First-principles data

compound; space group; case; theory; remark; result
cubic SnTe₂; Pa3̄; (111) plane strained biaxially by -3%; PBEsol; -; "energy relative to the unstrained structure 1.654 meV atom⁻¹; ⟨σ_∥⟩ (tension positive) -0.283 GPa"
A15 Nb₃Si; -; (111) plane strained biaxially by +2.4%; PET-OMat-S (machine-learned potential); -; "energy relative to the unstrained structure 15.11 meV atom⁻¹; ⟨σ_∥⟩ (tension positive) 5.886 GPa"
tetragonal MoCo₄Al₅; P4/mmm; (100) plane strained biaxially by -1%; MACE-MPA-0 (machine-learned potential); -; "energy relative to the unstrained structure 1.879 meV atom⁻¹; ⟨σ_∥⟩ (tension positive) -2.437 GPa"
trigonal InAlWO₆; P3̄1c; (112̄0) plane strained biaxially by -2.4%; MACE-MPA-0+D3(BJ) (machine-learned potential); -; "energy relative to the unstrained structure 12.05 meV atom⁻¹; ⟨σ_∥⟩ (tension positive) -7.433 GPa"
orthorhombic WCo₅; Cmmm; (001) plane strained biaxially by +2.4%; PBEsol; doubtful; energy relative to the unstrained structure 10.89 meV atom⁻¹
rhombohedral La₅Y₃Sb₈; R3̄m; (0001) plane strained biaxially by +0.75%; PET-OMAD-S (machine-learned potential); -; "energy relative to the unstrained structure 0.451 meV atom⁻¹; ⟨σ_∥⟩ (tension positive) 0.270 GPa"
rhombohedral In₄Al₃Sb₇; R3m; under biaxial strain of +3% in the (0001) plane, other dimensions fixed; PBEsol; -; "energy relative to the unstrained structure 19.02 meV atom⁻¹; ⟨σ_∥⟩ (tension positive) 2.940 GPa"
ZrSi2-type HfGe₂; -; +3% uniaxial deformation along [100], cell otherwise fixed; PET-OMAD-S (machine-learned potential); -; "energy relative to the unstrained structure 8.820 meV atom⁻¹; uniaxial stress (+ tensile, − compressive) 5.247 GPa"
tetragonal MgMnSi; P4/nmm; [001] axis strained uniaxially by +2.4%; rVV10; -; "energy relative to the unstrained structure 3.703 meV atom⁻¹; uniaxial stress (+ tensile, − compressive) 3.184 GPa"
hexagonal Ti₃Pd₂PtIn₃; P6̄2m; [0001] axis strained uniaxially by +1.2%; PET-OMat-S (machine-learned potential); -; "energy relative to the unstrained structure 0.127 meV atom⁻¹; uniaxial stress (+ tensile, − compressive) 0.209 GPa"
trigonal Co₄Pd₃Ni₃; P3m1; [112̄0] axis strained uniaxially by +1%; SevenNet-l3i5 (machine-learned potential); -; "energy relative to the unstrained structure 0.691 meV atom⁻¹; uniaxial stress (+ tensile, − compressive) 1.724 GPa"
cubic KZnF₃; -; (110) plane strained biaxially by +2.4%; PET-OMat-S (machine-learned potential); -; "energy relative to the unstrained structure 5.764 meV atom⁻¹; ⟨σ_∥⟩ (tension positive) 2.652 GPa"